Computed values

With RPBE, we obtain for a single Co adatom on Co(0001) at an S coverage of 0.25 ML (remark: the added element's arrangement is assumed) a distance to the nearest S atom (at its lowest site) of 2.29 Å, a height above the clean surface's outermost atom (at its lowest site) of 0.17 Å, a Bader charge (at its lowest site) of 0.44 e and a magnitude of its Hirshfeld spin moment (at its lowest site) of 1.87 μB. Calculations on a single Mo adatom on monolayer MoS2 under 1.5% of biaxial tension with r2SCAN+rVV10 yield a distance to the nearest S atom (at the easiest hop's saddle) of 2.55 Å, a height above the clean surface's outermost atom (at the easiest hop's saddle) of 1.98 Å, a Bader charge (at the easiest hop's saddle) of 0.56 e and a magnitude of its Hirshfeld spin moment (at the easiest hop's saddle) of 4.76 μB.